Computed values

* orthorhombic Ru-Rh-Al compound RuRh₃Al₄ (Pmmm), neutral V_Rh center (site 2 of 2), supercell size: 32 atoms: HISS density of states within about 0.4 eV of the Fermi energy 0.131 states/eV per atom